DFT results

C$_{18}$H$_{15}$ClN$_2$O$_2$S (P$\bar{1}$) by r2SCAN+rVV10 => formation energy -0.09 eV per atom
Ba$_2$Ga$_4$Pt$_3$Rh (P$\bar{4}$m2) by r2SCAN meta-GGA => unscreened Drude plasma energy 3.66 eV, lowest principal unscreened plasma frequency 2.74 eV, position of the lowest plasmon resonance 11.97 eV, plasmonic FOM (−Re ε/Im ε) at 633 nm 0.50, absorptance averaged over the solar spectrum in the opaque limit 38 %, visible transmittance T$_{vis}$ at a film thickness of 10 nm 33 %
AuF$_{12}$Sb$_2$ (P$\bar{1}$) by r2SCAN+rVV10 shifted to the HSE06 gap => refractive index at 33° from [001] at a wavelength of 589 nm 1.52, RI at 589 nm (vibration direction 41° from b) 1.58, RI at 589 nm (vibration direction 50° from b) 1.59
Al$_3$InPt$_4$Sr$_2$ (P$\bar{4}$m2) by r2SCAN meta-GGA => theoretical band gap with SOC 0.00 eV
O$_8$P$_2$Rb$_2$Ti (P$\bar{3}$) by r2SCAN shifted to the HSE06 gap => photon energy hν at the 1 per micron onset of direct absorption 4.60 eV, theoretical onset energy in excess of the band gap E$_g$ 0.06 eV, photon energy hν at the 10 per micron onset of direct absorption 4.76 eV, direct optical absorption coefficient α at λ = 589 nm 0.00 per μm, ideal solar conversion efficiency of a 0.5 micron thick PV cell without phonon-assisted absorption 0.0 %
C$_6$F$_2$N$_{10}$O$_{10}$ (P2$_1$/c) by r2SCAN+rVV10 shifted to the HSE06 gap => long-wavelength refractive index 1.75, electronic dielectric constant 3.05, index of refraction n for 589 nm light 1.79, optical birefringence (λ → ∞) 0.175, Δn at 589 nm 0.208, Abbe value 21
MnH2CPO6 (#12) by r2SCAN+U shifted to the HSE06 gap => long-wavelength refractive index 1.62, electronic dielectric constant 2.61, index of refraction n for 589 nm light 1.63, optical birefringence (λ → ∞) 0.119, Δn at 589 nm 0.129, Abbe value 59
HoRh2 (Fd-3m) by r2SCAN meta-GGA => mean atoms-in-molecules (AIM) basin volume for Ho 15.2 Å3, mean atoms-in-molecules (AIM) basin volume for Rh 18.3 Å3
Cs$_3$F$_7$Np (Cm) by r2SCAN+U => Bader partial charge averaged over Cs sites 0.93 e, Bader partial charge averaged over Np sites 2.81 e, Bader partial charge averaged over F sites -0.80 e
MgZrWO6 (P42nm) by r2SCAN meta-GGA => E$_{coh}$ (SOC) 6.49 eV per atom
Ca2RhAg (Fm-3m) by r2SCAN meta-GGA => absorption cross section per unit volume of a small sphere in water from 400 to 700 nm 33 μm²/μm³, absorption cross section per unit volume of a small sphere in water from 700 to 1350 nm 4.4 μm²/μm³
Br$_2$Cl$_4$Cs$_2$Mo (I4/mmm) by HSE06 hybrid DFT => highest Mo on-site moment magnitude within atom-centered spheres 1.39 μB
In3SnSe4 (I4/mmm) by r2SCAN+rVV10 => Bader partial charge averaged over In sites 0.88 e, Bader partial charge averaged over Sn sites 0.93 e, Bader partial charge averaged over Se sites -0.89 e
AcMgO$_6$Re (P312) by r2SCAN meta-GGA => theoretical E$_{gap}$ 2.39 eV
H$_3$NRb$_2$Sn$_2$ (P2$_1$/c) by r2SCAN+rVV10 => per-atom electron population of the occupied N(2p) states 4.3, centroid of the occupied N 2p PDOS (E$_{VBM}$ = 0) -6.98 eV, per-atom electron population of the occupied H(1s) states 0.5, centroid of the occupied H 1s PDOS (E$_{VBM}$ = 0) -8.82 eV
C$_{10}$H$_{14}$ClMnN$_5$O$_5$ (P$\bar{1}$) by r2SCAN+rVV10 => formation energy -0.34 eV per atom
Pd5ZnS (P4/mmm) by r2SCAN meta-GGA => stiffness matrix element C$_{11}$ 219 GPa, stiffness matrix element C$_{12}$ 144 GPa, stiffness matrix element C$_{13}$ 128 GPa, stiffness matrix element C$_{33}$ 225 GPa, stiffness matrix element C$_{44}$ 46.5 GPa, stiffness matrix element C$_{66}$ 81.3 GPa
Ga$_3$OZr$_5$ (P6$_3$/mcm) by r2SCAN meta-GGA => interband contribution to ε$_2$ at 0.5 eV 51, interband contribution to ε$_2$ at 0.75 eV 38, interband contribution to ε$_2$ at 1 eV 29, interband contribution to ε$_2$ at 1.25 eV 24, interband contribution to ε$_2$ at 1.5 eV 21, interband contribution to ε$_2$ at 2 eV 19
Br$_9$CsK$_2$Sb$_2$ (P$\bar{3}$m1) by r2SCAN with spin–orbit coupling => E$_g$ (r2SCAN+SOC) 1.79 eV
Mn$_5$Rh$_6$Zn (Immm) by r2SCAN meta-GGA => Bader partial charge averaged over Mn sites 0.83 e, Bader partial charge averaged over Rh sites -0.76 e, Bader partial charge averaged over Zn sites 0.39 e
Bi$_2$K$_3$Te$_6$Y (C2/m) by HSE06 hybrid DFT => theoretical E$_g$^dir 2.46 eV, theoretical band gap with SOC 1.49 eV, theoretical min. direct gap (incl. SOC) 1.70 eV
Sr4Sn2Bi5 (P2/m) by r2SCAN+rVV10 => stiffness matrix element C$_{46}$ 3.1 GPa
Ga$_2$LaPtZn (Imm2) by r2SCAN meta-GGA => per-atom electron population of the occupied La(5d) states 2.1, DOS-weighted average of E − E$_F$ over occupied La 5d states -2.52 eV, per-atom electron population of the occupied La(4f) states 0.2, DOS-weighted average of E − E$_F$ over occupied La 4f states -1.76 eV, per-atom electron population of the occupied Pt(5d) states 9.0, DOS-weighted average of E − E$_F$ over occupied Pt 5d states -3.42 eV
C$_{13}$H$_{15}$NO$_2$ (P$\bar{1}$) by r2SCAN+rVV10 => mean atoms-in-molecules (AIM) basin volume for C 9.8 Å3, mean atoms-in-molecules (AIM) basin volume for H 6.2 Å3, mean atoms-in-molecules (AIM) basin volume for O 14.0 Å3, mean atoms-in-molecules (AIM) basin volume for N 13.5 Å3